DFT-PBEsol gives a neutral Al vacancy in ScAlN2 in R-3m (28-atom cell) (remark: doubtful) a M_tot per cell of 0.183 Bohr magnetons and a maximum local spin moment of 0.021 Bohr magnetons.
PBE+D4 predicts that a neutral missing Al atom (site 1 of 3) in Ga₃Al₃PSb₅ in P3m1 (36-atom cell) (remark: doubtful) has a M_tot per cell of 0.274 Bohr magnetons and a maximum local spin moment of 0.049 Bohr magnetons.
mBJ predicts that a F-on-O substitution (site 4 of 5) in AlPb₂TaO₆ in Pmm2 (8.33% F) (remark: doubtful) has a M_tot per cell of 0.083 Bohr magnetons and a maximum local spin moment of 0.014 Bohr magnetons.
DFT-PBE gives a C-on-N substitution (site 4 of 4) in AlBN₂ in R3m (1 in 16) (remark: doubtful) a M_tot per cell of 0.997 Bohr magnetons.